Calculated properties

Mo₃S₃Se₂Te (space group P3m1), +0.8% uniaxial strain along [1-100]
functional: rVV10
lowest optical-branch frequency at the BZ center (negative for an imaginary mode): 19.94 cm-1

Sr₂ZnO₃ (space group Pnma), -1% biaxial strain in the (100) plane
functional: DFT-PBEsol
lowest optical-branch frequency at the BZ center (negative for an imaginary mode): 53.93 cm-1
ε∞ (isotropic average): 4.171
static refractive index n(0) averaged over directions: 2.042

MgBeGe₂P₄ (space group I4̄), +1% biaxial strain in the (110) plane
functional: DFT-r2SCAN
lowest optical-branch frequency at the BZ center (negative for an imaginary mode): 126.0 cm-1

ordered Sn₀.₄Ge₀.₆S₀.₄Se₀.₆ (space group R3m)
functional: DFT (LDA)
remark: doubtful: it relaxed to a cell whose proportions differ from the given one's by over 8%
lowest optical-branch frequency at the BZ center (negative for an imaginary mode): 38.01 cm-1